DFT results

Compound & Space group & Functional & Result \\
\hline
Mn$_2$AsF & P4/mmm & r²SCAN & maximum spin polarization of the current over all directions 6 %; maximal altermagnetic spin-splitting energy 3.11 eV; average AM spin splitting 0.753 eV; altermagnetic (AM) stabilisation energy ΔE = min(E$_{non}$-AM) − min(E$_{AM}$) 38.2 meV per magnetic atom \\
Cu$_2$TlLiO$_4$ & P4$_2$/mmc & r²SCAN & maximum spin polarization of the current over all directions 0.0 %; maximal altermagnetic spin-splitting energy 0.00 eV; average AM spin splitting 0.000 eV; altermagnetic (AM) stabilisation energy ΔE = min(E$_{non}$-AM) − min(E$_{AM}$) -22.1 meV per magnetic atom \\
CoRb$_2$I$_4$ & P2$_1$/m & r²SCAN & maximum spin polarization of the current over all directions 0.0 %; maximal altermagnetic spin-splitting energy 0.00 eV; average AM spin splitting 0.000 eV \\
SrMnI4 & I41/a & r2SCAN+U+rVV10 & maximum spin polarization of the current over all directions 0.0 %; maximal altermagnetic spin-splitting energy 0.00 eV; average AM spin splitting 0.000 eV \\
VCsH$_3$ & P4/mmm & r2SCAN+rVV10 & maximum spin polarization of the current over all directions 41 %; maximal altermagnetic spin-splitting energy 0.65 eV; average AM spin splitting 0.215 eV; altermagnetic (AM) stabilisation energy ΔE = min(E$_{non}$-AM) − min(E$_{AM}$) 0.1 meV per magnetic atom \\
FeS & Pnnm & r²SCAN & maximum spin polarization of the current over all directions 3 %; maximal altermagnetic spin-splitting energy 0.12 eV; average AM spin splitting 0.023 eV; altermagnetic (AM) stabilisation energy ΔE = min(E$_{non}$-AM) − min(E$_{AM}$) 198.9 meV per magnetic atom \\
NaVO(PO$_4$) (sodium vanadyl phosphate) & Cc & r²SCAN & maximum spin polarization of the current over all directions 0.0 %; maximal altermagnetic spin-splitting energy 0.00 eV; average AM spin splitting 0.000 eV; altermagnetic (AM) stabilisation energy ΔE = min(E$_{non}$-AM) − min(E$_{AM}$) -4.8 meV per magnetic atom \\
YbCrTeO6 & #163 & r2SCAN+U & maximum spin polarization of the current over all directions 0.0 %; maximal altermagnetic spin-splitting energy 0.00 eV; average AM spin splitting 0.000 eV; altermagnetic (AM) stabilisation energy ΔE = min(E$_{non}$-AM) − min(E$_{AM}$) -114.4 meV per magnetic atom \\